Computed values

wurtzite GaN (P63mc), Fe on Ga's site next to interstitial H, charge 0, spin 2, about Cs symmetry, nucleus: Ga with 4 N at 1.94 to 1.96 Å, 2.93 Å from the atom with the most spin, mean of 2 alike | PBEsol on HSE06 geometries | C_Q(⁶⁹Ga): -3.69 MHz | Voronoi atomic spin population ρ: 0.013 electrons
monoclinic Ga₂O₃, complex of gallium-site aluminum and interstitial oxygen, charge +1, spin 1/2, on the Ga site with 6 O at a mean 2.00 Å, about C1 symmetry, nucleus: Ga with 6 O at 1.91 to 2.09 Å, 2.91 Å from the atom with the most spin | r2SCAN on HSE06 geometries | C_Q(⁶⁹Ga): -13.2 MHz | Voronoi atomic spin population ρ: -0.003 electrons